DFT results

Ti₂WCu (P4/mmm) / r2SCAN / V/N: 15.2 Å³ per atom
EuRh3B (R-3m) / GAM / density of electronic states g(E) within roughly 0.4 eV on either side of the Fermi level: 1.935 states/eV per atom / near-E_F spin polarization: 67.26 % / maximum site-projected spin moment: 6.563 μB
MnFeSi (P3m1) / r2SCAN (remark: not the ground state; doubtful) / lattice constant a: 3.912 Å / lattice constant c: 4.824 Å
CrHfCN (Cm), vanadium on the chromium site, 1 out of 8 / N12 (remark: doubtful: it includes the strain energy of another functional's geometry) / ΔE_sub: -0.95 eV
MnCr₂TiSe₆ (R3), tin on the chromium site (site 1 of 2), 1 out of 6 / PBEsol / total magnetization of the cell: 0.996 μB / maximum site-projected spin moment: 3.654 μB
BaHfS₃(101̄0) surface (R3̄c), 8.1 Å slab / vdW-DF-C09 / E_vac − E_CBM: 4.01 eV
ScRh6As4 (P-6m2) / r2SCAN / density of electronic states g(E) within roughly 0.4 eV on either side of the Fermi level: 0.513 states/eV per atom
AsP3 (Pm), sheet, 1 layer / rVV10 (remark: doubtful) / IP: 5.84 eV
As₂S₂Se, sheet / HISS / E_vac − E_CBM: 3.16 eV
Y₅Ni₂Bi (Fmmm), neutral vacant bismuth site, relative to the pure elements, supercell of 32 atoms / vdW-DF2 (remark: doubtful: it includes the strain energy of another functional's geometry) / defect formation energy: 2.33 eV
In₅GaAs₅Sb (Cm), tellurium on the arsenic site (site 1 of 5), 1 out of 15 / HSE06 / calculated max. energy gap near E_F: 0.304 eV / calculated HOMO-LUMO gap: 0.000 eV
Y3Al4Ge2 (P31m), Ga substituting for Ge, 1 in 6 / r2SCAN / density of electronic states g(E) within roughly 0.4 eV on either side of the Fermi level: 0.398 states/eV per atom
Cs₄Al₄AsTe₇ (P1), close dopant pair / PBEsol / E_int of the pair (< 0 for attraction): -0.812 eV
Sc₂InSe (P6₃/mmc), iron on the indium site, 1 out of 8 / r2SCAN / density of electronic states g(E) within roughly 0.4 eV on either side of the Fermi level: 0.536 states/eV per atom / near-E_F spin polarization: 1.20 % / total magnetization of the cell: 0.329 μB / maximum site-projected spin moment: 2.718 μB
InAlBP₃ (P3m1) / r2SCAN / calculated max. energy gap near E_F: 0.405 eV / calculated HOMO-LUMO gap: 0.405 eV
Ti₃Te (Pm3̄m) / PBEsol / V/N: 17.0 Å³ per atom